First-principles data

| compound | space group | method | result |
|---|---|---|---|
| InGa2AlP4 | I-4 | PET-OMAD-S (machine-learned potential) | C44 49.91 GPa; Hill-averaged Poisson ratio 0.284; Vickers hardness (empirical model) 5.792 GPa; polycrystalline longitudinal sound velocity 5.687 km/s; isotropic aggregate VS 3.125 km/s; Debye temperature from elastic constants 373.5 K |
| TiNiCuAl intermetallic | P-6m2 | SevenNet-l3i5 (machine-learned potential) | C44 31.30 GPa; Hill-averaged Poisson ratio 0.362; polycrystalline longitudinal sound velocity 5.609 km/s; isotropic aggregate VS 2.606 km/s; Debye temperature from elastic constants 364.5 K |
| WCoGe (tungsten cobalt germanide) | P63mc | SevenNet-l3i5 (machine-learned potential) | C44 44.62 GPa; Hill-averaged Poisson ratio 0.374; polycrystalline longitudinal sound velocity 4.602 km/s; isotropic aggregate VS 2.062 km/s; Debye temperature from elastic constants 289.7 K |
| Cd3HgSeTe3 | R3m | LDA | C44 12.97 GPa; Hill-averaged Poisson ratio 0.356; polycrystalline longitudinal sound velocity 3.227 km/s; isotropic aggregate VS 1.524 km/s; Debye temperature from elastic constants 160.7 K |
| MgCd2Zn3O6 (magnesium cadmium zinc oxide) | P3m1 | GGA-PBEsol | C44 17.78 GPa; Hill-averaged Poisson ratio 0.395; polycrystalline longitudinal sound velocity 5.255 km/s; isotropic aggregate VS 2.192 km/s; Debye temperature from elastic constants 313.1 K |
| AgSiAs | R3m | PET-OMat-S (machine-learned potential) | C44 16.54 GPa; Hill-averaged Poisson ratio 0.264 |
| LiCuGa2Se4 (lithium copper gallium selenide) | I-42m | PET-OMAD-S (machine-learned potential) | C44 29.29 GPa; Hill-averaged Poisson ratio 0.308; polycrystalline longitudinal sound velocity 4.098 km/s; isotropic aggregate VS 2.160 km/s; Debye temperature from elastic constants 256.7 K |
| ScAgGa intermetallic | P-6m2 | PET-OMat-S (machine-learned potential) | C44 35.74 GPa; Hill-averaged Poisson ratio 0.284; polycrystalline longitudinal sound velocity 4.603 km/s; isotropic aggregate VS 2.528 km/s; Debye temperature from elastic constants 315.5 K |
| Cu3CdZn2O6 (copper cadmium zinc oxide) | P3m1 | SevenNet-l3i5 (machine-learned potential) | C44 11.23 GPa; Hill-averaged Poisson ratio 0.438; polycrystalline longitudinal sound velocity 4.870 km/s; isotropic aggregate VS 1.614 km/s; Debye temperature from elastic constants 233.9 K |
| RbLuIn2I6 (rubidium lutetium indium iodide) | R3 | MACE-MPA-0 (machine-learned potential) | C44 3.12 GPa; Hill-averaged Poisson ratio 0.375; polycrystalline longitudinal sound velocity 1.613 km/s; isotropic aggregate VS 0.722 km/s; Debye temperature from elastic constants 65.81 K |
| In7NAs6 | R3 | GGA-PBEsol | C44 24.15 GPa; Hill-averaged Poisson ratio 0.308; Vickers hardness (empirical model) 4.138 GPa; polycrystalline longitudinal sound velocity 4.123 km/s; isotropic aggregate VS 2.171 km/s; Debye temperature from elastic constants 244.4 K |
| AgCu intermetallic | P4/mmm | PET-OMAD-S (machine-learned potential) | C44 68.70 GPa; Hill-averaged Poisson ratio 0.357; polycrystalline longitudinal sound velocity 4.283 km/s; isotropic aggregate VS 2.019 km/s; Debye temperature from elastic constants 280.5 K |
| CsKRb2Na4Te4 | I4mm | MACE-MPA-0 (machine-learned potential) | C44 7.87 GPa; Hill-averaged Poisson ratio 0.282; polycrystalline longitudinal sound velocity 2.849 km/s; isotropic aggregate VS 1.569 km/s; Debye temperature from elastic constants 154.9 K |
| AlMoPt6 intermetallic | P4/mmm | EAM (force field) | C44 72.22 GPa; Hill-averaged Poisson ratio 0.394; polycrystalline longitudinal sound velocity 4.169 km/s; isotropic aggregate VS 1.745 km/s; Debye temperature from elastic constants 237.4 K |
| LuTaN2 | P63/mmc | PET-MAD-S 1.6 (machine-learned potential) | C44 176.9 GPa; Hill-averaged Poisson ratio 0.214; polycrystalline longitudinal sound velocity 5.880 km/s; isotropic aggregate VS 3.548 km/s; Debye temperature from elastic constants 516.0 K |
| TiV2N (titanium vanadium nitride) | P4/nmm | PET-OMAD-S (machine-learned potential) | C44 44.80 GPa; Hill-averaged Poisson ratio 0.337; polycrystalline longitudinal sound velocity 7.006 km/s; isotropic aggregate VS 3.471 km/s; Debye temperature from elastic constants 516.0 K |